Calculated properties

| Formula | Case | Method | Shortest Ru–Cu interatomic distance involving the solute [Å] | q$_{Bader}$ of the Ru solute [e] | Voronoi atomic volume of segregated Ru [Å³] |
|---|---|---|---|---|---|
| Ru solute atom at the Σ3 (112) symmetric tilt grain boundary about [1$\bar{1}$0] in fcc Cu | lowest-energy site, one solute atom per 0.63 nm² | r²SCAN | 2.49 | -0.21 | 12.4 |